We ran PBE+D3(BJ) on a neutral Te vacancy in Hf2ZrS5Te (P3m1) (36-atom cell) and found that its mean outward shift of the defect site's first shell of neighbours is -0.016 Å and its largest shift of a host atom is 0.074 Å.